Calculated properties

[DFT (r2SCAN)] Sc16Pt15SbO56 in R-3m: net magnetization = 0.00 μB per atom
[r2SCAN+rVV10] SnCdCu2Te2Se2 in C2, neutral Se monovacancy (VSe): total magnetic moment change ΔM upon vacancy formation = 0.00 Bohr magnetons
[DFT (r2SCAN)] Ag2Mg10Y (131) surface in Fmmm: surface energy per unit area = 0.91 J/m²
[r2SCAN+rVV10] AuRb4S in R-3m: modulus of rigidity (G) = 6 GPa, elastic modulus (E) = 15 GPa